Calculated properties

Calculations on the Si-N cleavage reaction in the SiN_x wet etch by aqueous H3PO4 (model cluster SiF3-NHSiH3) (microsolvated with 1 extra H2O, 1 mol·L⁻¹ etchant, associative (via adduct)) with DLPNO-CCSD(T)/CBS//B3LYP-D4 plus ωB97M-V/SMD solvation (remark: this method missed its lab check; the change with temperature is unreliable; ωB97M-V's Si-N barriers are far below those from measured etch rates) yield a log10 of the reaction rate per bond in 1/s from the Eyring equation at 80 °C with 1 M etchant of 5.6 and a log10 of the reaction rate per bond in 1/s from the Eyring equation at 160 °C with 1 M etchant of 5.4.